## AgCu2Sn in Amm2, +1.5% biaxial strain in the (100) plane
PBEsol results
remark: doubtful
strain normal to the (100) plane: -1.716 %

## chalcopyrite zinc silicon arsenide in I-42d, (100) biaxial strain, ε = -1%
PBEsol results
remark: doubtful
strain normal to the (100) plane: 0.962 %